{"formula": "BP₂N", "sg": "Pmm2, no. 25", "xc": "GGA-PBE", "N(E) within ~0.2 eV of EF [states/eV per atom]": 0.202, "⟨vF⟩ [10⁵ m/s]": 6.281}
{"formula": "InAlN₂", "sg": "P3m1, no. 156", "lab value": "Al0.5In0.5N (alloy, wurtzite, P63mc): optical gap = 2.56 eV (film, sputtered on sapphire, degenerate n-type 10^20-10^21 cm-3, Burstein-Moss shifted)", "xc": "PBE+D3(BJ)", "computed VBM–CBM gap [eV]": 1.02}
{"formula": "BiTaO₄", "sg": "Cmc2₁, no. 36", "case": "under uniaxial strain of +0.75% in the [100] direction", "xc": "GGA-PBE", "maximum first-shell bond length around oxygen [Å]": 2.409, "mean transverse strain ε_trans [%]": -0.310}
{"formula": "Na₂Mg₂CS", "sg": "P4mm, no. 99", "xc": "WC", "conduction-band effective mass [m₀]": 0.16}
{"formula": "CuBSi", "sg": "P63/mmc", "xc": "GGA-PBE", "N(E) within ~0.2 eV of EF [states/eV per atom]": 0.154}
{"formula": "WTaTe₄", "case": "nanosheet, in-plane strain: +0.75%, biaxial", "xc": "GGA-PBE", "work function φ [eV]": 4.80}
{"formula": "Pb₄S₃Se", "sg": "R3̄m, no. 166", "xc": "GGA-PBE", "unit-cell edge length a [Å]": 4.285, "unit-cell edge length c [Å]": 41.99, "crystallographic density Dx [g/cm3]": 7.491, "mean nearest-neighbour (NN) spacing [Å]": 3.020, "shortest center-to-vertex distance in the S coordination polyhedron [Å]": 3.009, "maximum first-shell bond length around sulfur [Å]": 3.012}
{"formula": "WMoO6", "sg": "P4cc", "xc": "revPBE", "conduction-band effective mass [m₀]": 0.24}